[PBEsol ΔSCF on r2SCAN+rVV10 geometries] (101)-oriented α-cristobalite SiO2 with a single-silanol surface concentration of 4.9 × 10¹⁴ cm⁻², Si atom (in a molecule with no bond to the surface; bonded to 2 H and 2 N) of intact adsorbed SiH2(NHtBu)2, adsorbate coverage of 0.61 per nm² (remark: not checked against measurements): core-level Si 2p3/2 binding-energy shift (relative to Si bonded to 2 H and 2 N in gaseous SiH2(NHtBu)2) = 0.57 eV
[PBEsol ΔSCF on r2SCAN+rVV10 geometries] bare Si(100) slab with p(2×2) dimer buckling, Si atom (in C3H9Si; bonded to 3 C, and to Si of the surface) of reacted SiMe3(NHSiMe3) (split into C3H9Si (on Si) and C3H10NSi (on Si)), adsorbate coverage of 0.85 per nm² (remark: not checked against measurements; other products may be lower): core-level Si 2p3/2 binding-energy shift (relative to Si bonded to N and 3 C in gaseous SiMe3(NHSiMe3)) = -1.03 eV
[PBEsol ΔSCF on r2SCAN+rVV10 geometries] a-HfO2 functionalized with OH at 6.7 groups/nm², Si atom (bonded to N and 3 C) of intact adsorbed trimethyl(pyrrolidino)silane, adsorbate coverage of 0.84 per nm² (remark: not checked against measurements; one small patch, and a learned potential made the glass): core-level Si 2p3/2 binding-energy shift (relative to Si bonded to N and 3 C in gaseous SiMe3(NC4H8)) = -0.42 eV
[PBEsol ΔSCF on r2SCAN+rVV10 geometries] (2×2)-O/Ru(0001) (0.25 ML, hcp hollow), Si atom (bonded to H and 3 N) of intact adsorbed SiH(NMe2)3, adsorbate coverage of 0.99 per nm² (remark: not checked against measurements; at best metastable, as a reacted form is lower): core-level Si 2p3/2 binding-energy shift (relative to Si bonded to H and 3 N in gaseous SiH(NMe2)3, after adding the adsorbate-free surface's work function) = 0.52 eV
[PBEsol ΔSCF on r2SCAN+rVV10 geometries] Al2O3(0001) (α phase, clean surface), Si atom (in C2H7Si; bonded to H and 2 C, and to O of the surface) of reacted SiHMe3 (split into C2H7Si (on Al and O) and CH3 (on Al)), adsorbate coverage of 0.73 per nm² (remark: not checked against measurements; other products may be lower): core-level Si 2p3/2 binding-energy shift (relative to Si bonded to H and 3 C in gaseous SiHMe3) = 0.75 eV
[RPBE ΔSCF on r2SCAN+rVV10 geometries] bare (110) face of RuAl, Si atom (bonded to N and 3 C) of intact adsorbed SiMe3(NMe2), adsorbate coverage of 1.00 per nm² (remark: not checked against measurements; the hole is probably overscreened in this small cell): core-level Si 2p3/2 binding-energy shift (relative to Si bonded to N and 3 C in gaseous SiMe3(NMe2), after adding the adsorbate-free surface's work function) = -0.09 eV
[PBEsol ΔSCF on r2SCAN+rVV10 geometries] O(2×1)/Mo(110) with threefold-hollow adsorption at θ_O = 0.5, Si atom (bonded to 4 F, and to O of the surface) of intact adsorbed SiF4, adsorbate coverage of 0.89 per nm² (remark: not checked against measurements; partly dissociated, with a bond stretched by over 18%; at best metastable, as a reacted form is lower): core-level Si 2p3/2 binding-energy shift (relative to Si bonded to 4 F in gaseous SiF4, after adding the adsorbate-free surface's work function) = -3.33 eV
[RPBE ΔSCF on r2SCAN+rVV10 geometries] clean Ir(111), Si atom (in C3H9Si; bonded to 3 C, and to Ir of the surface) of the adsorbed product of the step SiHMe3 → SiMe3* + H*, adsorbate coverage of 0.98 per nm² (remark: not checked against measurements; the product may have lower forms): core-level Si 2p3/2 binding-energy shift (relative to Si bonded to H and 3 C in gaseous SiHMe3, after adding the adsorbate-free surface's work function) = -1.68 eV